DFT results

clean (110) surface of GaAs, surface As atom (bonded to 3 Ga, and to B of the adsorbate; 0.3 Å below the adsorbate-free surface's top heavy atom) beside intact adsorbed BCl3, surface coverage 0.74 nm⁻² by r2SCAN ΔSCF on r2SCAN+rVV10 geometries (remark: its lab check passed, but had no case like this) -> binding energy offset of the arsenic 3d5/2 photoemission peak from the substrate's own peak 0.48 eV, ΔBE_initial(As 3d5/2) vs. substrate peak 0.28 eV, final-state term of ΔE_B(As 3d5/2) relative to the substrate peak 0.20 eV
aminated monoclinic HfO2(001), with 3.8 bridging NH2 and 3.8 bridging OH per nm², As atom (bonded to 3 H, and to Hf of the surface) of intact adsorbed AsH3, coverage 0.95 per nm² by HSE06 ΔSCF on r2SCAN+rVV10 geometries (remark: not checked against measurements; the surface is metastable, as it has a lower form) -> As 3d5/2 XPS peak shift in binding energy, referenced to As with 3 bonded H neighbours in AsH₃ vapour -1.04 eV